Compound, Symmetry, System, Method, Result
hexagonal ZnMn2C, P63/mmc, -, PBEsol+DMFT, maximum PM-phase persistent d-shell moment 1.696 Bohr magnetons; max. d-shell μ_inst 2.489 Bohr magnetons; quasiparticle mass renormalisation 4.218
rhombohedral VCr3InTe8, R3m, -, PBEsol+DMFT, maximum PM-phase persistent d-shell moment 3.373 Bohr magnetons; max. d-shell μ_inst 3.590 Bohr magnetons
tetragonal RhLaAsO, P4/nmm, "(100) surface, film 6.1 angstroms in thickness", PBEsol+DMFT, maximum PM-phase persistent d-shell moment 0.122 Bohr magnetons; max. d-shell μ_inst 1.221 Bohr magnetons; quasiparticle mass renormalisation 1.108
hexagonal Al3CrLa2, P63/mmc, "point defect Mn_Cr, on 1 of 6 sublattice sites", PBEsol+DMFT, maximum PM-phase persistent d-shell moment 4.066 Bohr magnetons; max. d-shell μ_inst 4.201 Bohr magnetons